DFT results

Q: What does BEEF-vdW give for HfSeTe (P3m1)?
A: The volume is 30 Å³ per atom.

Q: What does PBEsol give for Sr2CdP2 (Cmc21)?
A: The volume is 26 Å³ per atom.

Q: What does r²SCAN give for Ga3NP2 (Pmm2)?
A: The volume is 17 Å³ per atom.

Q: What does PBEsol give for Cu1 Ni1 Sc1 Zn1 (F-43m, no. 216)?
A: The volume is 14 Å³ per atom.